Calculated properties

otherwise H-covered 4H-SiC(000-1), reaction SiCl2(g) + CH3* → CH2(SiHCl2)* (insertion in a surface bond) at a surface C atom, a neighbouring C bears H, 0.98 nm² cell / r²SCAN+rVV10 / zero-point energy correction to the activation energy from the adsorbed state -0.09 eV / change in the transition-state energy on including ZPE, versus separated reactants -0.09 eV / change in zero-point energy on adsorption, before reaction 0.00 eV / zero-point energy correction to the reaction energy from the separated reactants to the product -0.01 eV
clean silicon (001) 2×1 surface with one antimony atom in the nearest like top-layer site not bonded to the site, reaction SiH2Cl2(g) → SiHCl2* + H* (dissociative adsorption) at the two atoms of one dimer (bare Si and bare Si), A = 2.36 nm² per surface cell / r²SCAN+rVV10 / zero-point energy correction to the activation energy from the adsorbed state -0.02 eV / change in the transition-state energy on including ZPE, versus separated reactants -0.01 eV / change in zero-point energy on adsorption, before reaction 0.01 eV / zero-point energy correction to the reaction energy from the separated reactants to the product 0.02 eV